Computed values

Crystal, Space group, Method, Result
trigonal Ag6 Au2 In3 Pd1, #156, DFT (PBEsol), density 11.64 g/cm³; mean distance to the nearest neighbour 2.780 Å; lattice constant a 4.633 Å; lattice constant c 11.45 Å; mean distance from the Ag site to its first shell of neighbours 2.938 Å
Mg4Pt2PdZn, R-3m, r2SCAN meta-GGA, density 8.637 g/cm³; mean distance to the nearest neighbour 2.715 Å; lattice constant a 4.469 Å; lattice constant c 21.98 Å; mean distance from the Zn site to its 8 nearest neighbours 2.764 Å
hexagonal Au1 La1, #194, r2SCAN meta-GGA, density 9.177 g/cm³; mean distance to the nearest neighbour 3.121 Å; lattice constant a 4.407 Å; lattice constant c 7.227 Å; mean distance from the Au site to its 8 nearest neighbours 3.244 Å
rhombohedral Au2 Sc1 Sn1, #166, DFT (PBEsol), density 12.08 g/cm³; mean distance to the nearest neighbour 2.919 Å; lattice constant a 4.767 Å; lattice constant c 11.68 Å; mean distance from the Sc site to its 8 nearest neighbours 2.920 Å
ZrFeRhIn, F-43m, r2SCAN meta-GGA, density 9.435 g/cm³; mean distance to the nearest neighbour 2.752 Å; lattice constant a 6.356 Å; mean distance from the In site to its 8 nearest neighbours 2.752 Å
tetragonal Nb7 Ti1, #123, r2SCAN meta-GGA, density 8.115 g/cm³; mean distance to the nearest neighbour 2.847 Å; lattice constant a 4.655 Å; lattice constant c 6.593 Å; mean distance from the Nb site to its 8 nearest neighbours 2.851 Å
trigonal Al3 As2 Sb1, #157, r2SCAN meta-GGA, density 3.909 g/cm³; mean distance to the nearest neighbour 2.491 Å; lattice constant a 7.137 Å; lattice constant c 6.790 Å; mean distance from the Al site to its 4 nearest neighbours 2.534 Å
tetragonal Ge2 Nb1 O8 Zr1, #111, r2SCAN meta-GGA, density 5.880 g/cm³; mean distance to the nearest neighbour 1.925 Å; lattice constant a 4.912 Å; lattice constant c 5.354 Å; mean distance from the Nb site to its 4 nearest neighbours 1.883 Å